{"formula": "RuNiGeSi", "sg": "P2₁/m, #11", "xc": "DFT-PBEsol", "remark": "doubtful: it includes the strain energy of another functional's geometry", "formation energy [eV per atom]": -0.45}